r²SCAN gives Ca4SbAs (P4/mmm) a resistivity from phonons at 300 K (in the basal plane) of 32.20 μΩ cm, a resistivity from phonons at 300 K (along c) of 28.47 μΩ cm, an electron-phonon coupling constant λ of 0.234 and an electrons' mean free path at 300 K of 9.032 nm.
optPBE-vdW gives RbMg4PAs2 (P4/mmm) a volume of 25.7 Å³ per atom.
PET-MAD-S 1.6+D3(BJ) (machine-learned potential) gives RbBe2F5 (C2) a lowest optical phonon at the zone centre (negative if imaginary) of 71.42 cm⁻¹.
r²SCAN gives Ba2SrSc (F-43m) a volume of 47.3 Å³ per atom.
PBEsol gives Ca2Pb3O8 (C2/m) (remark: doubtful) a hole mass (harmonic mean over directions) of 5.037 m_e.
r²SCAN gives CrSi2-type tantalum digermanide (pressurized to 20 GPa) a lattice constant a of 4.786 Å, a lattice constant c of 6.585 Å, a density of 12.44 g/cm³, a mean distance to the nearest neighbour of 2.586 Å, a shortest distance from Ge to its first shell of neighbours of 2.578 Å and a longest distance from Ge to its first shell of neighbours of 2.794 Å. When TaGe2 (CrSi2 type, P6222) at ambient pressure is measured, the density is 11.28 g/cm³ (pycnometric). When TaGe2 (hexagonal, P6222) at ambient pressure is measured, a = 4.95, c = 6.74 Å.
PBEsol predicts that Si3GeN4O2 (P1) has a mean electronic relative permittivity of 3.578 and a long-wavelength refractive index (mean over directions) of 1.892.
HSEsol+SOC predicts that RbKAuAs (Ama2) has a lowest optical phonon at the zone centre (negative if imaginary) of 46.22 cm⁻¹.
HSE06 gives MnPtF6 (R-3) (uniaxial strain ε = +2% along [11-20]) a net magnetic moment of 0.00 μB per atom.
HSE06 gives Rb2LiScCl6 (Fm-3m) a computed smallest direct gap of 5.409 eV.
evGW0@r2SCAN gives InVO4 (indium vanadate) (Cmcm) (under +1.5% shear between [010] and [001]) a computed smallest direct gap of 5.969 eV.
PBEsol+D3(BJ) predicts that CuAgGaBO4 (I-4) (remark: doubtful: it includes the strain energy of another functional's geometry) has a formation energy of -1.32 eV per atom.